CH2C(CH)O adsorbed on Ru(0001) / rev-vdW-DF2 / closest C(ads)–Ru(surf) contact: 2.02 angstrom / closest O(ads)–Ru(surf) contact: 2.06 angstrom / d_max(C-H) within the adsorbate: 1.13 angstrom / longest C-C bond length in the adsorbate: 1.48 angstrom / internal C-O bond length of the adsorbate: 1.33 angstrom